Relaxed structures from a DFT study of these cases, among others:
- the reaction 1/2 O2(g) → O(surface) on initially bare CoSi2(111), ending in a Si-Co-Si trilayer, after adsorbing 0.9 O per nm²
- the reaction O(g) → O(surface) on initially bare CoSi2(111), ending in a Si-Co-Si trilayer, after adsorbing 0.9 O per nm²
- the reaction H2O(g) → O(surface) + H2(g) on initially bare CoSi2(111), ending in a Si-Co-Si trilayer, after adsorbing 0.9 O per nm²
- the removal of one surface atom as Co(g) on initially bare CoSi2(111), ending in a Si-Co-Si trilayer, after adsorbing 0.9 O per nm²
- the removal of one surface atom as CoO(g) on initially bare CoSi2(111), ending in a Si-Co-Si trilayer, after adsorbing 0.9 O per nm²
- the removal of one surface atom as SiO(g) on initially bare CoSi2(111), ending in a Si-Co-Si trilayer, after adsorbing 0.9 O per nm²
- the removal of one surface atom as Co(g) on bare CoSi2(111), ending in a Si-Co-Si trilayer
- the reaction 1/2 O2(g) → O(surface) on initially bare CoSi2(111), ending in a Si-Co-Si trilayer, after adsorbing 3.6 O per nm²

They can include metastable forms and reference structures, such as a clean host or a free molecule. Learned potentials proposed many of the starting structures, and made any amorphous part.

The surface at one coverage (Co27O18Si54, net moment 1.7 μB), relaxed in r2SCAN+rVV10 with the first 27 atoms held:
99
Lattice="11.2586 0 0 -5.6293 9.7502 0 0 0 27" pbc="T T F"
Si 0 0 2
Si 3.753 0 2
Si 7.506 0 2
Si -1.876 3.25 2
Si 1.876 3.25 2
Si 5.629 3.25 2
Si -3.753 6.5 2
Si 0 6.5 2
Si 3.753 6.5 2
Co 0 2.167 2.766
Co 3.753 2.167 2.766
Co 7.506 2.167 2.766
Co -1.876 5.417 2.766
Co 1.876 5.417 2.766
Co 5.629 5.417 2.766
Co -3.753 8.667 2.766
Co 0 8.667 2.766
Co 3.753 8.667 2.766
Si 1.876 1.083 3.532
Si 5.629 1.083 3.532
Si 9.382 1.083 3.532
Si 0 4.333 3.532
Si 3.753 4.333 3.532
Si 7.506 4.333 3.532
Si -1.876 7.583 3.532
Si 1.876 7.583 3.532
Si 5.629 7.583 3.532
Co 3.793 6.502 4.456
Si -0.007 2.199 4.949
Si -1.895 5.406 4.943
Si 3.783 2.194 4.981
Si 7.505 2.156 5.038
Si 1.801 5.365 5.025
Si -3.757 8.627 4.965
Si 0.009 8.658 4.968
Si 5.716 5.374 5.097
Si 3.706 8.757 5.07
Co 1.882 1.08 5.835
Co -1.905 7.592 5.847
Co 5.656 1.057 5.95
Co 0.004 4.31 5.876
Co 7.514 4.314 5.886
Co 1.877 7.534 5.904
Co 9.371 1.111 5.958
Co 3.758 4.402 6.012
Co 5.588 7.575 6.064
Si 0.017 0.043 6.383
Si -0.011 6.48 6.535
Si -1.909 9.727 6.498
Si 1.865 3.233 6.574
Si 5.695 3.258 6.557
Si 9.313 3.241 6.65
Si 7.473 6.453 6.658
Si 1.955 9.721 6.699
Si 3.74 6.617 6.901
Co -1.889 5.396 7.232
Co -0.028 2.16 7.268
Co 3.767 2.158 7.309
Co 0.01 8.654 7.32
Co -3.782 8.68 7.353
Co 1.899 5.393 7.474
Si 1.888 1.024 8.208
Si -1.946 7.729 8.209
Si 9.592 0.571 8.252
Si 5.313 0.901 8.25
Si 0.048 4.243 8.267
Si 5.393 8.253 8.31
Si 3.697 4.131 8.415
Si 1.782 7.597 8.419
Co -0.296 6.392 8.832
Co 1.807 3.107 8.999
O 4.913 4.566 9.443
Si -2.192 5.145 9.378
O 6.127 1.37 9.558
O 5.604 7.448 9.71
O 9.124 3.607 9.991
O 7.789 5.837 10.113
Si 9.338 1.985 10.158
Si 0.551 6.659 10.743
O -1.734 9.174 10.653
Si 6.62 6.748 10.766
O -0.553 1.632 10.922
Si 1.018 2.031 10.917
Si 6.564 1.7 11.081
Si 2.163 4.162 11.061
Si 5.1 4.389 11.07
O 8.153 1.51 11.163
O 1.704 5.718 11.348
O 6.131 3.203 11.424
O 1.742 0.723 11.57
O 3.664 4.082 11.701
O 5.712 5.762 11.658
O -3.949 7.867 11.687
Si -3.015 9.165 11.732
O 0.259 7.786 11.883
Si -0.679 9.103 11.946
O 1.215 3.23 12.026
O 5.867 0.656 12.092
O -1.945 9.079 12.996

The surface at one coverage (Co27O27Si54, net moment 2.6 μB), relaxed in r2SCAN+rVV10 with the first 27 atoms held:
108
Lattice="11.2586 0 0 -5.6293 9.7502 0 0 0 27" pbc="T T F"
Si 0 0 2
Si 3.753 0 2
Si 7.506 0 2
Si -1.876 3.25 2
Si 1.876 3.25 2
Si 5.629 3.25 2
Si -3.753 6.5 2
Si 0 6.5 2
Si 3.753 6.5 2
Co 0 2.167 2.766
Co 3.753 2.167 2.766
Co 7.506 2.167 2.766
Co -1.876 5.417 2.766
Co 1.876 5.417 2.766
Co 5.629 5.417 2.766
Co -3.753 8.667 2.766
Co 0 8.667 2.766
Co 3.753 8.667 2.766
Si 1.876 1.083 3.532
Si 5.629 1.083 3.532
Si 9.382 1.083 3.532
Si 0 4.333 3.532
Si 3.753 4.333 3.532
Si 7.506 4.333 3.532
Si -1.876 7.583 3.532
Si 1.876 7.583 3.532
Si 5.629 7.583 3.532
Si 0.072 2.211 4.931
Si 3.724 2.183 4.99
Si 7.492 2.159 5.029
Si -1.823 5.422 4.967
Si 1.888 5.399 5.002
Si 5.615 5.394 5.049
Si -3.708 8.704 4.954
Si -0.002 8.657 4.953
Si 3.752 8.661 5.02
Co 9.369 1.066 5.817
Co -1.853 7.579 5.81
Co 1.894 1.13 5.936
Co 5.58 1.099 5.862
Co 0.08 4.343 5.922
Co 7.513 4.324 5.897
Co 1.872 7.576 5.854
Co 5.647 7.577 5.897
Co 3.724 4.294 5.963
Si 7.529 0.03 6.493
Si 5.672 3.228 6.503
Si 3.785 6.564 6.49
Si 9.311 3.214 6.608
Si 7.383 6.389 6.713
Si 0.068 6.486 6.688
Si -1.876 9.748 6.668
Si 5.53 9.698 6.676
Co -0.136 2.124 7.168
Si 1.752 3.239 7.186
Co -1.882 5.427 7.228
Co -3.772 8.615 7.199
Co 0.069 8.738 7.255
Co 3.759 2.192 7.497
Co 2.086 5.506 7.495
Si -2.053 7.446 8.073
Si 3.762 4.275 8.282
Co 1.545 0.88 8.39
Co 0.023 6.862 8.92
Co -1.695 9.416 9.012
Si -0.87 2.045 9.175
O 8.874 1.367 9.309
Si 0.43 9.02 9.409
Si 2.152 6.487 9.46
Si 3.266 1.621 9.571
O 4.769 4.649 9.559
O 6.572 2.73 9.726
O 3.255 7.607 10.022
O 0.089 0.982 10.146
O -1.04 3.355 10.218
Si 7.639 1.64 10.297
O 6.911 0.199 10.483
Si 5.831 3.906 10.546
O -3.537 7.421 10.647
O 2.01 5.44 10.749
Si -2.036 8.109 10.679
O 2.782 2.492 10.893
O 6.913 4.959 11.139
O -1.075 6.836 11.313
O 5.285 6.899 11.524
Si 3.929 7.753 11.488
Si 6.817 6.502 11.592
Si -0.19 0.689 11.726
O 8.201 2.358 11.66
Si -1.618 3.13 11.721
O 5.077 3.252 11.849
O 4.311 9.28 11.88
Si 3.54 2.97 12.24
Si 2.17 5.628 12.336
O -2.192 8.799 12.354
O 1.177 0.276 12.482
O -0.644 2.054 12.467
O -1.619 4.525 12.533
Si -0.823 5.928 12.648
O 2.963 7.029 12.597
O 2.899 4.289 12.914
O 0.714 5.704 13.022
O -3.902 6.795 13.125
Si 2.604 0.295 13.169
O 3.373 1.689 13.28
Si -2.681 7.703 13.631
O -1.429 6.772 13.939
O -3.051 9.043 14.496

The surface at one coverage (Co27O27Si54, net moment 1.1 μB), relaxed in r2SCAN+rVV10 with the first 27 atoms held:
108
Lattice="11.2586 0 0 -5.6293 9.7502 0 0 0 27" pbc="T T F"
Si 0 0 2
Si 3.753 0 2
Si 7.506 0 2
Si -1.876 3.25 2
Si 1.876 3.25 2
Si 5.629 3.25 2
Si -3.753 6.5 2
Si 0 6.5 2
Si 3.753 6.5 2
Co 0 2.167 2.766
Co 3.753 2.167 2.766
Co 7.506 2.167 2.766
Co -1.876 5.417 2.766
Co 1.876 5.417 2.766
Co 5.629 5.417 2.766
Co -3.753 8.667 2.766
Co 0 8.667 2.766
Co 3.753 8.667 2.766
Si 1.876 1.083 3.532
Si 5.629 1.083 3.532
Si 9.382 1.083 3.532
Si 0 4.333 3.532
Si 3.753 4.333 3.532
Si 7.506 4.333 3.532
Si -1.876 7.583 3.532
Si 1.876 7.583 3.532
Si 5.629 7.583 3.532
Co 3.778 6.517 4.357
Si 3.763 2.158 4.935
Si 0.004 8.631 4.937
Si 0.014 2.151 4.983
Si -1.888 5.37 5.037
Si 1.754 5.385 5.008
Si -3.727 8.676 4.967
Si 7.492 2.171 5.088
Si 5.733 5.35 5.114
Si 3.742 8.764 5.089
Co 1.902 1.097 5.791
Co 5.593 1.091 5.839
Co 3.76 4.408 5.782
Co 1.915 7.513 5.829
Co 9.393 1.065 5.946
Co -0.038 4.333 5.932
Co -1.865 7.495 5.861
Co 5.582 7.574 5.874
Co 7.481 4.304 6.193
Si 1.884 3.288 6.343
Si 7.479 0.001 6.472
Si 7.473 6.534 6.544
Si 5.584 3.264 6.639
Si 9.354 3.16 6.677
Si 3.769 0.048 6.786
Si 3.818 6.516 6.792
Si 0.035 6.451 6.951
Co 3.683 2.248 7.217
Co -3.808 8.732 7.231
Co 0.008 8.654 7.157
Co -0.061 1.987 7.313
Si 5.17 9.412 7.281
Co 1.968 5.45 7.398
Co -1.868 5.314 7.507
Si 1.845 1.038 8.195
Si -2.07 7.61 8.192
Co 1.615 3.363 8.538
Si 7.497 4.593 8.532
O 4.325 8.881 8.609
Si -0.577 3.804 8.8
Si 4.169 1.921 9.248
O 6.623 5.861 9.192
Co -0.21 7.179 9.225
Si 0.508 9.306 9.198
O 7.645 0.049 9.632
Si 1.969 5.319 9.607
O 5.25 0.811 9.772
O 7.319 3.451 9.751
O 2.67 1.116 9.857
Si 3.523 9.337 9.921
O 4.223 3.108 10.364
O -1.028 3.513 10.358
O 0.67 5.922 10.525
O 10.022 0.739 10.663
O 3.138 5.469 10.743
Si 6.851 6.296 10.751
O -2.816 6.411 11.042
Si -1.621 7.547 10.975
O 3.446 8.109 10.976
O 6.013 7.595 11.203
Si 2.636 0.567 11.434
Si 7.017 3.586 11.373
O -2.441 8.849 11.445
O 6.334 5.04 11.626
O 1.138 0.712 11.879
Si -1.309 3.485 11.946
Si 4.405 2.819 11.958
Si 4.641 7.848 12.046
Si -0.442 0.777 12.08
O 5.995 2.569 12.114
O 8.375 3.491 12.206
Si 0.334 5.971 12.159
O 3.586 1.487 12.336
O -0.588 7.284 12.256
Si 3.212 5.469 12.371
O -0.551 4.723 12.624
O -0.764 2.186 12.749
O 3.745 4.016 12.825
O 1.74 5.871 12.937
O 4.237 6.582 12.936
O 4.802 9.199 12.928
